{"formula": "V2MnO5", "sg": "No. 2", "xc": "r2SCAN+U", "magnetic moment [μB/atom]": 0.88}
{"formula": "Li2NiFe2O5", "sg": "Cmcm", "xc": "r2SCAN+U", "formation energy [eV/atom]": -1.76}